rhombohedral LaTlTe2 (R-3m, No. 166) was studied in r²SCAN+rVV10, where its mean atomic volume equals 37.5 Å^3/atom.

Within hybrid DFT (HSE06), rhombohedral MnCoPbF6 (R3, No. 146) is found to have a mean atomic volume of 15.4 Å^3/atom.

trigonal Al3YC3 (P-31m, No. 162) was studied in DFT (r2SCAN), where its mean atomic volume equals 13.3 Å^3/atom.

monoclinic Hf5O9F2 (P2_1, No. 4) was studied in DFT (r2SCAN), where its mean atomic volume equals 11.7 Å^3/atom.